Simulation summary

compound & case & method & remark & Hill bulk modulus [GPa] & Hill shear modulus [GPa] \\
\hline
Al/W co-substituted ZrO2 (monoclinic, P21/c) with cation fractions of 6.25% and 3.12%, respectively & σ = 0, single SQS configuration, Zr29Al2WO64 & r2SCAN+rVV10 & not checked against measurements & 193 & 83 \\
tetragonal (P42/nmc) HfO2:La,F with La at a cation-site fraction of 3.12% and F at an anion-site fraction of 1.56% & σ = 0, single SQS configuration, Hf31LaO63F & r2SCAN+rVV10 & not checked against measurements; the tetragonal cell is distorted, and is tetragonal only on average & 190 & 60 \\
polar orthorhombic (Pca21) Hf0.5Zr0.5O2 with Gd on 6.25% of the cation sites and Ta on 6.25% of the cation sites & stress-free, one quasi-random Hf14Zr14Gd2Ta2O64 cell & r2SCAN+rVV10 & not checked against measurements & 214 & 110 \\
Ca-doped polar orthorhombic ZrO2 (Pca2₁) with Ca on 9.38% of cation sites and charge-compensating vacancies on 4.69% of O sites & σ = 0, single SQS configuration, Zr29Ca3O61 & DFT-PBEsol & not checked against measurements; the polar phase is strongly distorted; uncertain, as one strain is very soft & 189 & 80 \\
monoclinic (P21/c) HfO2 with Al on 6.25% and Ce on 3.12% of cation sites and compensating vacancies on 1.56% of O sites & σ = 0, single SQS configuration, Hf29Al2CeO63 & r2SCAN+rVV10 & not checked against measurements & 191 & 99 \\
polar orthorhombic (Pca21) Hf0.5Zr0.5O2 with Sc on 6.25% of the cation sites and W on 3.12% of the cation sites & σ = 0, single SQS configuration, Zr15Hf14Sc2WO64 & DFT-PBEsol & not checked against measurements & 204 & 105 \\
monoclinic (P21/c) ZrO2 with Gd on 6.25% and Si on 3.12% of cation sites and compensating vacancies on 1.56% of O sites & σ = 0, single SQS configuration, Zr29Gd2SiO63 & r2SCAN+rVV10 & not checked against measurements & 194 & 71 \\
Si-doped t-ZrO2 (P42/nmc, 12.5% cation substitution, dopants clustered on adjacent sites) & Zr28Si4O64 cell at its equilibrium lattice parameters & r2SCAN+rVV10 & not checked against measurements; the tetragonal cell is distorted, and is tetragonal only on average & 184 & 70 \\
HfO2 (polar orthorhombic, Pca2_1) co-doped with La on 6.25% and Al on 6.25% of cation sites, with charge-compensating vacancies on 3.12% of the O sublattice & σ = 0, single SQS configuration, Hf28La2Al2O62 & DFT-PBEsol & not checked against measurements; the polar phase is strongly distorted & 185 & 78 \\
polar orthorhombic (Pca21) HfO2 with Lu on 6.25% of the cation sites and Ta on 6.25% of the cation sites & stress-free, one quasi-random Hf28Lu2Ta2O64 cell & DFT (LDA) & not checked against measurements & 235 & 118 \\
polar orthorhombic (Pca21) Hf0.5Zr0.5O2 with Y on 6.25% of the cation sites, Sc on 6.25% of the cation sites and compensating vacancies on 3.12% of the O sites & stress-free, one quasi-random Hf14Zr14Y2Sc2O62 cell & r2SCAN+rVV10 & not checked against measurements; the polar phase is strongly distorted & 199 & 81 \\
Pb-doped polar orthorhombic HfO2 (Pca2₁) with Pb on 9.38% of cation sites and charge-compensating vacancies on 4.69% of O sites & σ = 0, single SQS configuration, Hf29Pb3O61 & DFT-PBEsol & not checked against measurements & 159 & 87 \\
polar orthorhombic (Pca21) ZrO2 with Ce on 25% of the cation sites & σ = 0, single SQS configuration, Zr24Ce8O64 & DFT-r2SCAN & not checked against measurements; the polar phase is strongly distorted & 200 & 85 \\
monoclinic P21/c Hf0.5Zr0.5O2 with 3.12% Ge substitution on the cation sublattice and 1.56% uncompensated vacancies on the O sublattice & σ = 0, single SQS configuration, Zr16Hf15GeO63 & r2SCAN+rVV10 & not checked against measurements & 169 & 92 \\
polar orthorhombic (Pca21) Hf0.5Zr0.5O2 with Y on 3.12% of the cation sites and Ta on 3.12% of the cation sites & stress-free, one quasi-random Hf15Zr15YTaO64 cell & DFT-HSE06 & not checked against measurements & 210 & 112 \\
polar orthorhombic (Pca21) Hf0.5Zr0.5O2 with N on 3.12% of the anion sites and compensating vacancies on 1.56% of the O sites & stress-free, one quasi-random Hf16Zr16O61N2 cell & DFT (LDA) & not checked against measurements & 234 & 110 \\
polar orthorhombic (Pca21) Hf0.5Zr0.5O2 with Ge on 6.25% of the cation sites & σ = 0, single SQS configuration, Hf15Zr15Ge2O64 & DFT-r2SCAN & not checked against measurements; uncertain, as one strain is very soft & 183 & 92 \\
Yb-doped polar orthorhombic HfO2 (Pca2₁) with Yb on 18.8% of cation sites and charge-compensating vacancies on 4.69% of O sites & σ = 0, single SQS configuration, Hf26Yb6O61 & DFT-HSE06 & not checked against measurements; the polar phase is strongly distorted; a more distorted form of the stress-free polar phase is lower & 202 & 88 \\
polar orthorhombic Hf0.5Zr0.5O2 (space group Pca2_1) with 12.5% of the cations replaced by V and 6.25% of the anions replaced by N & σ = 0, single SQS configuration, Hf14Zr14V4O60N4 & DFT-r2SCAN & not checked against measurements; the polar phase is strongly distorted; uncertain, as one strain is very soft & 167 & 76 \\
Bi-doped polar orthorhombic ZrO2 (Pca2₁) with Bi on 18.8% of cation sites and charge-compensating vacancies on 4.69% of O sites & σ = 0, single SQS configuration, Zr26Bi6O61 & DFT (LDA) & not checked against measurements; a more distorted form of the stress-free polar phase is lower; uncertain, as one strain is very soft & 173 & 74 \\
Ga/Ta co-substituted Hf0.5Zr0.5O2 (monoclinic, P21/c) with cation fractions of 12.5% and 12.5%, respectively & σ = 0, single SQS configuration, Hf12Zr12Ga4Ta4O64 & r2SCAN+rVV10 & not checked against measurements & 202 & 86 \\
tetragonal (P42/nmc) ZrO2:Ga,F with Ga at a cation-site fraction of 12.5% and F at an anion-site fraction of 6.25% & σ = 0, single SQS configuration, Zr28Ga4O60F4 & r2SCAN+rVV10 & not checked against measurements; the tetragonal cell is distorted, and is tetragonal only on average & 186 & 49 \\
O-deficient, In-doped monoclinic ZrO2 (P21/c), 12.5% of cation sites holding In and 3.12% of O sites empty for charge neutrality & σ = 0, single SQS configuration, Zr28In4O62 & r2SCAN+rVV10 & not checked against measurements & 194 & 84 \\
monoclinic (P21/c) Hf0.25Zr0.75O2 with Sr on 3.12% of the cation sites and compensating vacancies on 1.56% of the O sites & stress-free, one quasi-random Zr24Hf7SrO63 cell & r2SCAN+rVV10 & not checked against measurements & 168 & 90 \\
polar orthorhombic (Pca21) HfO2 with Y on 6.25% of the cation sites and compensating vacancies on 1.56% of the O sites & stress-free, one quasi-random Hf30Y2O63 cell & DFT-HSE06 & not checked against measurements & 212 & 108 \\
Sc/W co-substituted HfO2 (monoclinic, P21/c) with cation fractions of 6.25% and 3.12%, respectively & σ = 0, single SQS configuration, Hf29Sc2WO64 & r2SCAN+rVV10 & not checked against measurements & 186 & 102 \\
Hf0.5Zr0.5O2 (polar orthorhombic, Pca2_1) co-doped with La on 3.12% and Gd on 3.12% of cation sites, with charge-compensating vacancies on 1.56% of the O sublattice & σ = 0, single SQS configuration, Hf15Zr15LaGdO63 & r2SCAN+rVV10 & not checked against measurements & 206 & 105 \\
O-deficient, Pb-doped monoclinic ZrO2 (P21/c), 3.12% of cation sites holding Pb and 1.56% of O sites empty for charge neutrality & σ = 0, single SQS configuration, Zr31PbO63 & r2SCAN+rVV10 & not checked against measurements & 153 & 90 \\
polar o-phase HfO2 with Ce replacing 12.5% of the cations plane by plane, in adjacent cation planes normal to its b axis & Hf28Ce4O64 cell at its equilibrium lattice parameters & r2SCAN+rVV10 & not checked against measurements & 220 & 108 \\
polar orthorhombic (Pca21) HfO2 with Y on 12.5% of the cation sites and F on 6.25% of the anion sites & stress-free, one quasi-random Hf28Y4O60F4 cell & DFT-HSE06 & not checked against measurements & 212 & 108 \\
tetragonal P42/nmc phase of ZrO2 with La (6.25% of cation sites) and Ce (3.12% of cation sites), charge-balanced by vacancies on 1.56% of the O sublattice & σ = 0, single SQS configuration, Zr29La2CeO63 & r2SCAN+rVV10 & not checked against measurements & 188 & 68 \\
Ca-doped polar orthorhombic HfO2 (Pca2₁) with Ca on 6.25% of cation sites and charge-compensating vacancies on 3.12% of O sites & σ = 0, single SQS configuration, Hf30Ca2O62 & DFT-PBEsol & not checked against measurements & 206 & 99 \\